Simulation summary

When the point defect Pd_Si in beta-Si3N4 (charge 0, spin 1, about C1 symmetry, nucleus: N with 2 Si at 1.72 to 1.73 Å and 1 Pd at 1.98 Å, 1.98 Å from the atom with the most spin) is calculated with r²SCAN on HSE06 geometries (remark: the ground state is unsure; the sign means little, as η is near 1), the quadrupole coupling eQVzz/h of ¹⁴N is 3.13 MHz. We ran r²SCAN on HSE06 geometries on a Tc substitutional on Ga in wurtzite GaN (P6₃mc, no. 186) (charge +1, spin 1/2, about Cs symmetry, nucleus: N with 1 Tc at 1.92 Å and 3 Ga at 1.98 to 2.01 Å, 1.92 Å from the atom with the most spin) and found that its quadrupole coupling eQVzz/h of ¹⁴N is 0.10 MHz and its net spin on the atom (in its Voronoi cell) is 0.049 electrons. When S_N-Zr_Al in 2H-AlN (charge -1, spin 1/2, about C1 symmetry, nucleus: N with 3 Al at 1.81 to 1.86 Å and 1 Zr at 2.13 Å, 2.13 Å from the atom with the most spin) is calculated with r²SCAN on HSE06 geometries (remark: the ground state is unsure), the quadrupole coupling eQVzz/h of ¹⁴N is -1.03 MHz and the net spin on the atom (in its Voronoi cell) is 0.054 electrons. When N_O-O_N in sinoite (Si2N2O) (charge -1, spin 1/2, about C1 symmetry, nucleus: N with 3 Si at 1.72 to 1.75 Å, 1.75 Å from the atom with the most spin, the lower in isotropic coupling's size of 2 such) is calculated with r²SCAN on HSE06 geometries (remark: this charge is never the stable one), the quadrupole coupling eQVzz/h of ¹⁴N is -2.06 MHz and the net spin on the atom (in its Voronoi cell) is 0.059 electrons. When B_N-Mg_B in h-BN (P63/mmc) (at the measured lattice, charge +2, spin 1/2, about Cs symmetry, nucleus: N with 4 B at 1.53 to 1.62 Å, 1.62 Å from the atom with the most spin) is calculated with r²SCAN on HSE06 geometries, the quadrupole coupling eQVzz/h of ¹⁴N is 1.01 MHz and the net spin on the atom (in its Voronoi cell) is 0.028 electrons. We ran r²SCAN on HSE06 geometries on Al_Hf-N_O in ordered Hf0.5Zr0.5O2 (Pc) (polar orthorhombic phase, Hf and Zr in alternate (001) planes, charge +1, spin 1/2, on the O site with 2 Hf and 1 Zr at a mean 2.11 Å, about C1 symmetry, nucleus: N with 1 O at 1.40 Å, 1 Al at 1.93 Å and 1 Zr at 2.36 Å, part of the defect and with the most spin) and found that its quadrupole coupling eQVzz/h of ¹⁴N is -6.72 MHz and its net spin on the atom (in its Voronoi cell) is 0.800 electrons. We ran DD-PBE0 on HSE06 geometries on N_O-Cu_i in α-Al2O3 (charge +3, spin 3/2, about C1 symmetry, nucleus: N with 1 Cu at 1.93 Å and 4 Al at 1.96 to 2.27 Å, part of the defect and with the most spin) (remark: the sign means little, as η is near 1) and found that its quadrupole coupling eQVzz/h of ¹⁴N is -4.57 MHz. We ran r²SCAN on HSE06 geometries on N_O-H_i in ferroelectric orthorhombic HfO2 (charge -1, spin 1/2, on the O site with 3 Hf at a mean 2.10 Å, about C1 symmetry, nucleus: N with 1 H at 1.02 Å and 3 Hf at 2.09 to 2.24 Å, part of the defect, 3.46 Å from the atom with the most spin) (remark: this charge is never the stable one; the electron may be partly the host's own) and found that its quadrupole coupling eQVzz/h of ¹⁴N is 2.59 MHz and its net spin on the atom (in its Voronoi cell) is 0.001 electrons.